Simulation summary

HISS gives interstitial H near the interface of monoclinic HfO2(001) on amorphous SiO2 (3.2 Å into the amorphous SiO2 from interface 2, bonded to 1 O at charge +1, bonded to 1 Si at charge -1) (remark: one site in one model; its depth differs with its charge; the same calculation in HSE06 missed its lab check) an Et − EV (+1/-1, m-HfO2) of 5.39 eV.